Computed values

According to PET-OMat-S (machine-learned potential), Pd3Se4 (Fd-3m) has a V/N of 21.4 A^3/atom.
According to EAM (force field), TiCo5 (F-43m, #216) (ε_biax = +0.75% in the (001) plane) has a V/N of 12.5 A^3/atom.
According to DFT (r2SCAN), TiCo4Al3 (P4/mmm) has a V/N of 11.7 A^3/atom.
At the MS-B86bl level, Cd3PtGa3Ge2 (P-62m, #189) (pressure: 9 GPa) shows a V/N of 17.4 A^3/atom.
According to DFT-PBEsol, GeTe2 (I4/mcm) has a calculated density of 6.794 g/cm^3, an average distance from each atom to its closest neighbor of 2.931 Å, a lattice parameter along the a axis of 6.590 Å, a cell parameter along the c axis of 7.381 Å and a ⟨d⟩ from the Ge site to its 8 NNs of 3.108 Å.
According to MACE-MPA-0 (machine-learned potential), V3Se4 (P-1, #2) (+0.75% uniaxial strain parallel to [100]) has a strain energy E_s of 0.366 meV/atom and a uniaxial stress σ (positive in tension) of 0.795 GPa.
According to r2SCAN+D4, alpha-aluminum (+2.25% shear, axes [001] and [110]) has a computed energy gap of 0.00 eV. In the lab, unstrained Al (Fm-3m) shows a band gap of 0 eV (a metal, no gap).
At the mBEEF level, CuHg2GaSe4 (C2, #5) shows a computed energy gap of 0.00 eV.